First-principles data

Compound	Space group	Functional	Formation energy per atom [eV atom⁻¹]	lab value
tetragonal Eu2Pd3AuGa4	No. 115	r2SCAN meta-GGA	-0.73	-
MnP-type iron arsenide	No. 62	r2SCAN meta-GGA	-0.10	formation enthalpy -43.51 kJ/mol, or -0.2255 eV/atom (westerveldite, 298.15 K)
trigonal Fe6Ga2B	No. 164	r2SCAN meta-GGA	-0.04	-
orthorhombic Gd2Ni2Al	No. 71	r2SCAN meta-GGA	-0.47	-
monoclinic Rb2Mo3O10 (rubidium trimolybdate)	No. 15	r2SCAN meta-GGA	-2.21	-
orthorhombic MoPt2Si3	No. 26	r2SCAN meta-GGA	-0.65	-
rhombohedral Ge3Te4	No. 166	r2SCAN meta-GGA	-0.01	-
Ca2Ir2O7	Fd-3m	r2SCAN meta-GGA	-1.79	-
defect chalcopyrite cadmium gallium selenide	-	r2SCAN+rVV10	-0.73	-
monoclinic MnFe3Al	No. 14	r2SCAN meta-GGA	-0.09	-
orthorhombic C3O6N8	No. 18	r2SCAN+D4	0.18	-
monoclinic Cu2HgGeSe2S2	No. 5	r2SCAN+rVV10	-0.33	-
tetragonal Sr5Sn3	No. 140	r2SCAN meta-GGA	-0.76	-
triclinic P2Br4 (diphosphorus tetrabromide)	No. 2	r2SCAN+D4	-0.34	-
Ag3BiTe3	R-3	r2SCAN+rVV10	-0.11	-
monoclinic Ho2Ta2C3	No. 12	r2SCAN meta-GGA	-0.65	-